Calculated properties

| formula | space group | case | theory | result | measured |
|---|---|---|---|---|---|
| hafnium indium carbide (Hf<sub>2</sub>In<sub>2</sub>C) | #166 | - | PET-OMAD-S (machine-learned potential) | VRH shear modulus G 51.42 GPa; isotropic Young's modulus in the Voigt–Reuss–Hill (VRH) scheme 132.3 GPa; elastic constant C<sub>11</sub> 194.5 GPa; elastic constant C<sub>12</sub> 53.25 GPa; elastic constant C<sub>13</sub> 50.67 GPa; elastic constant C<sub>33</sub> 234.9 GPa | - |
| FeCoGa intermetallic | #156 | same cell size and shape as FeCoAl | LDA | D(E) averaged from about 0.2 eV below to about 0.2 eV above E<sub>F</sub> 0.574 states/eV per atom; DOS spin polarization near E<sub>F</sub> -9.74 %; maximum site-projected spin moment 2.508 μ_B | - |
| krypton | #194 | at p = 2 GPa | HSE06+BSE | binding energy E<sub>b</sub> of the lowest-energy direct exciton 1.199 eV; lowest optically allowed excitonic transition energy 7.651 eV; n<sub>BSE</sub>(589 nm) 1.615 | Kr (solid, Fm-3m) at ambient pressure: exciton binding energy = 1.5 eV (Frenkel exciton, gap minus lowest exciton energy), refractive index = 1.346 (at 546.1 nm, solid at the triple point) |
| Li<sub>2</sub>PbGeSe<sub>4</sub> | #121 | - | GGA-PBEsol | wavenumber of the lowest-lying optical phonon at the Brillouin zone centre (negative if imaginary) 18.59 cm-1; mean high-frequency relative permittivity 9.981; mean long-wavelength refractive index 3.159 | - |